With a search for surface states (r2SCAN), we obtain for YAuO2 in R-3m a calculated portion of the bandgap spanned by surface states of 0.02 eV, a calculated extent of occupied surface states into the band gap of 0.02 eV and a calculated band gap narrowing due to unoccupied surface states of 0.00 eV.
Calculations on orthorhombic La2GeO4S in #57 with HSE06 yield a net magnetization of 0.00 μB per atom.